- ZrTiCu2 (Fm-3m): DFT-r2SCAN local magnetic moment on Zr 0.26 μ_B, local magnetic moment on Ti 0.92 μ_B, local magnetic moment on Cu 0.09 μ_B
- trigonal potassium strontium manganese bromide (KSrMnBr6) (No. 163): r2SCAN+U+rVV10 local magnetic moment on Mn 4.17 μ_B, local magnetic moment on Br -0.05 μ_B
- monoclinic Rb3CmP2S8 (No. 4): r2SCAN+rVV10 magnetic moment per Cm site 6.74 μ_B
- monoclinic silver cobalt fluoride (Ag4Co2F9) (No. 15): r2SCAN+U local magnetic moment on Co 2.75 μ_B
- triclinic CoO24P6Ta3 (No. 1): r2SCAN+U local magnetic moment on Co 3.14 μ_B
- Fe2CoRhP2 (Pmc21): DFT-r2SCAN local magnetic moment on Co 0.46 μ_B, local magnetic moment on Rh 0.13 μ_B
- triclinic C14H18Cl2CrN2 (No. 2): r2SCAN+rVV10 local magnetic moment on N -0.03 μ_B, local magnetic moment on Cr 3.10 μ_B
- CaCu3Mn2Ru2O12 (C2/m): r2SCAN+U local magnetic moment on Mn 3.24 μ_B, local magnetic moment on Ru -1.25 μ_B
- hexagonal Sc-Zr compound Sc3Zr (No. 194): DFT-r2SCAN local magnetic moment on Sc 0.20 μ_B, local magnetic moment on Zr 0.49 μ_B
- orthorhombic Sc-Co-Ga compound Sc6CoGa5 (No. 65): DFT-r2SCAN local magnetic moment on Co 1.78 μ_B
- elpasolite Cl6Cs2EuNa: r2SCAN+rVV10 local magnetic moment on Eu 6.11 μ_B, local magnetic moment on Cl -0.03 μ_B
- Cs3La2PuSe6 (C2/m): r2SCAN+rVV10 local magnetic moment on Pu 4.84 μ_B
- hexagonal scandium carbide (Sc2C) (No. 194): DFT-r2SCAN local magnetic moment on Sc 0.04 μ_B
- rhombohedral silver nickel oxide (AgNi2O4) (No. 166): r2SCAN+U local magnetic moment on Ag -0.32 μ_B
- orthorhombic europium ytterbium indium sulfide (EuYbInS4) (No. 62): r2SCAN+rVV10 local magnetic moment on Eu 6.54 μ_B, local magnetic moment on Yb -0.56 μ_B
- monoclinic silver vanadium sulfide (AgV2S4) (No. 12): DFT-r2SCAN local magnetic moment on V 1.42 μ_B
- monoclinic potassium strontium actinium oxide (K3SrAc2O6) (No. 12): DFT-r2SCAN local magnetic moment on Ac 0.03 μ_B
- EuMg2OsH8 (P-3m1): DFT-r2SCAN local magnetic moment on Eu 6.78 μ_B
- FeNi2PtN (P4/mmm): DFT-r2SCAN local magnetic moment on Fe 2.86 μ_B, local magnetic moment on Ni 0.45 μ_B, local magnetic moment on Pt 0.40 μ_B
- triclinic Cr2O24P6Ti3V (No. 1): r2SCAN+U local magnetic moment on V -1.52 μ_B
- tetragonal Al2Co2IrRhTi2 (No. 115): DFT-r2SCAN local magnetic moment on Rh -0.10 μ_B, local magnetic moment on Ir 0.08 μ_B
- orthorhombic Ni-Pd compound NiPd3 (No. 25): DFT-r2SCAN local magnetic moment on Ni 1.18 μ_B
- rhombohedral strontium manganese palladium oxide (Sr2MnPdO6) (No. 148): r2SCAN+U local magnetic moment on Mn 2.69 μ_B, local magnetic moment on Pd 0.07 μ_B
- Na2NpPuS4 (P2/m): DFT-r2SCAN local magnetic moment on Np 3.63 μ_B, local magnetic moment on Pu 4.77 μ_B
- Rb2MnI5 (I4mm): r2SCAN+U+rVV10 local magnetic moment on Mn 4.28 μ_B
- MgPtNbO6 (P42nm): DFT-r2SCAN local magnetic moment on Pt 0.28 μ_B
- monoclinic calcium copper ruthenium oxide (Ca2CuRuO6) (No. 14): r2SCAN+U local magnetic moment on Cu -0.84 μ_B, local magnetic moment on Ru 1.34 μ_B
- monoclinic CrNpOSe2 (No. 12): DFT-r2SCAN local magnetic moment on Np 3.32 μ_B
- orthorhombic iron silicide (Fe2Si) (No. 63): DFT-r2SCAN local magnetic moment on Si -0.11 μ_B
- Ba4GeP (I41/amd): DFT-r2SCAN local magnetic moment on Ba 0.05 μ_B, local magnetic moment on Ge -0.05 μ_B
- tetragonal radium europium zirconium oxide (RaEuZr2O6) (No. 123): DFT-r2SCAN local magnetic moment on Eu 6.86 μ_B
- monoclinic iron gold fluoride (FeAu2F8) (No. 14): r2SCAN+U local magnetic moment on Fe 4.00 μ_B, local magnetic moment on Au -0.22 μ_B